Calculated properties

1. gas-phase reaction AlH2(N(CH3)2) → AlH3 + CH3NCH2: rev-vdW-DF2//PBE0-D3(BJ) (remark: the same calculation in ωB97M-V missed its lab check) ΔrH(298 K) 184.1 kJ/mol
2. gas-phase reaction MoO2Br2 + Si(OH)2(OSiH3)2 → MoO(OSi(OH)(OSiH3)2)(OH)Br2, second reactant: a molecular model of a geminal silanol; surface modeled: silica: PBE0-D3(BJ)//ωB97X-D3(BJ) (remark: not checked against measurements) ΔrH(298 K) -33.5 kJ/mol